DD-PBE0 on HSE06 geometries gives a selenium dopant on an oxygen site in wurtzite zinc(II) oxide (space group P6₃mc) (charge +1, spin 1/2, about C1 symmetry, nucleus: Zn with 3 O at 1.92 to 1.93 Å and 1 Se at 2.49 Å, 2.49 Å from the atom with the most spin) (remark: the isotropic part lacks core polarization) an isotropic ⁶⁷Zn hyperfine coupling a of -40.0 MHz and an axial ⁶⁷Zn hyperfine coupling b (A∥ = a + 2b) of 7.48 MHz.